gas-phase electron-impact dissociative ionization e + NiCl₂ → NiCl⁺ + Cl + 2e by CCSD(T)//ωB97X-D3(BJ) (remark: not checked against measurements) -> 0 K thermochemical threshold energy 13.10 eV
the gas-phase dissociative electron attachment e⁻ + Ta(NEt)I3 → Ta(NEt)I2 + I⁻ by PBE0-D3(BJ)//ωB97X-D3(BJ) (remark: not checked against measurements) -> 0 K thermochemical threshold energy 0.56 eV
the gas-phase dissociative ionization e⁻ + CdH → Cd⁺ + H + 2 e⁻ by B2GP-PLYP-D3(BJ)//ωB97X-D3(BJ) (remark: not checked against measurements) -> 0 K thermochemical threshold energy 9.46 eV
dissociative ionization of gaseous Ru(O₂CH)₂ by electron impact to give Ru(O₂CH), rearranged O₂CH⁺ and 2 outgoing electrons by B2GP-PLYP-D3(BJ)//ωB97X-D3(BJ) (remark: not checked against measurements) -> 0 K thermochemical threshold energy 11.94 eV
electron-induced ion-pair dissociation of gaseous MnBr(CO)₄ into CO⁺ and MnBr(CO)₃⁻ by PBE0-D3(BJ)//ωB97X-D3(BJ) (remark: not checked against measurements; the double hybrid and the other functionals disagree) -> 0 K thermochemical threshold energy 12.91 eV
gas-phase ion-pair formation e⁻ + MgH(NEtMe) → MgH⁻ + NEtMe⁺ (rearranged) + e⁻ by PBE0-D3(BJ)//ωB97X-D3(BJ) (remark: not checked against measurements) -> 0 K thermochemical threshold energy 7.26 eV
gas-phase dissociative ionization e⁻ + CoMe → Co⁺ + CH3 + 2 e⁻ by CCSD(T)//ωB97X-D3(BJ) (remark: not checked against measurements; spin-contaminated) -> 0 K thermochemical threshold energy 9.95 eV
the gas-phase dissociative ionization e⁻ + GeCl2(NH2)2 → GeCl(NH2)2⁺ + Cl + 2 e⁻ by CCSD(T)//ωB97X-D3(BJ) (remark: not checked against measurements) -> 0 K thermochemical threshold energy 10.94 eV
the gas-phase dissociative ionization e⁻ + AlH(iPr) → AlH⁺ + iPr + 2 e⁻ by PBE0-D3(BJ)//ωB97X-D3(BJ) (remark: not checked against measurements) -> 0 K thermochemical threshold energy 9.71 eV
gas-phase dissociative ionization e⁻ + Zr(NMe2)(OH)2 → Zr(NMe2)(OH)⁺ + OH + 2 e⁻ by PBE0-D3(BJ)//ωB97X-D3(BJ) (remark: not checked against measurements) -> 0 K thermochemical threshold energy 11.20 eV
gas-phase dissociative electron attachment e⁻ + SnH2(OMe)2 → SnH(OMe)2 + H⁻ by r²SCAN-D4//ωB97X-D3(BJ) (remark: not checked against measurements) -> 0 K thermochemical threshold energy 2.21 eV
gas-phase electron-impact dissociative ionization e + Fe(CO)₄(NH₃) → Fe(CO)₃(NH₃)⁺ + CO + 2e by PBE0-D3(BJ)//ωB97X-D3(BJ) (remark: not checked against measurements; the double hybrid and the other functionals disagree; a ground state's spin is unsure) -> 0 K thermochemical threshold energy 7.59 eV
the gas-phase dissociative ionization e⁻ + AlMe2(SH) → AlMe(SH)⁺ + CH3 + 2 e⁻ by ωB97M-V//ωB97X-D3(BJ) (remark: not checked against measurements) -> 0 K thermochemical threshold energy 10.16 eV
gas-phase negative-ion formation process ScCl + e⁻ → Cl⁻ + Sc by B2GP-PLYP-D3(BJ)//ωB97X-D3(BJ) (remark: not checked against measurements; a ground state's spin is unsure) -> 0 K thermochemical threshold energy 0.97 eV
gas-phase dissociative ionization e⁻ + Zn(NEt2)2 → Zn(NEt2) + NEt2⁺ (rearranged) + 2 e⁻ by PBE0-D3(BJ)//ωB97X-D3(BJ) (remark: not checked against measurements) -> 0 K thermochemical threshold energy 8.16 eV
gas-phase dissociative ionization e⁻ + GaCl2(StBu) → GaCl(StBu) + Cl⁺ + 2 e⁻ by r²SCAN-D4//ωB97X-D3(BJ) (remark: not checked against measurements) -> 0 K thermochemical threshold energy 17.19 eV
electron-induced dipolar dissociation of gaseous SnFCl₃ into Cl⁻ and SnFCl₂⁺ by B2GP-PLYP-D3(BJ)//ωB97X-D3(BJ) (remark: not checked against measurements) -> 0 K thermochemical threshold energy 9.05 eV
appearance of H⁺ from gaseous PH(SiH₃) under electron impact (co-products: P(SiH₃) + 2 e⁻) by r²SCAN-D4//ωB97X-D3(BJ) (remark: not checked against measurements) -> 0 K thermochemical threshold energy 16.83 eV
gas-phase dissociative electron attachment e⁻ + SiMe2(nBu) → SiMe2 + nBu⁻ by PBE0-D3(BJ)//ωB97X-D3(BJ) (remark: not checked against measurements) -> 0 K thermochemical threshold energy 2.83 eV
gas-phase dissociative electron attachment e⁻ + SiH3CH2SiH2Me → SiH3CH2SiHCH3⁻ + H, parent molecule: 1,3-disilabutane by r²SCAN-D4//ωB97X-D3(BJ) (remark: not checked against measurements) -> 0 K thermochemical threshold energy 2.65 eV
electron-impact polar dissociation of Zn(OH) gas to OH⁻ + Zn⁺ by CCSD(T)//ωB97X-D3(BJ) (remark: not checked against measurements) -> 0 K thermochemical threshold energy 9.44 eV
the gas-phase dissociative ionization e⁻ + ZrOCl → ZrCl⁺ + O + 2 e⁻ by PBE0-D3(BJ)//ωB97X-D3(BJ) (remark: not checked against measurements) -> 0 K thermochemical threshold energy 14.26 eV
I⁻ production by DEA to gas-phase RhOI with RhO as the neutral fragment by PBE0-D3(BJ)//ωB97X-D3(BJ) (remark: not checked against measurements) -> 0 K thermochemical threshold energy -0.63 eV
the gas-phase dissociative ionization e⁻ + PtF5 → PtF4 + F⁺ + 2 e⁻ by r²SCAN-D4//ωB97X-D3(BJ) (remark: not checked against measurements) -> 0 K thermochemical threshold energy 19.10 eV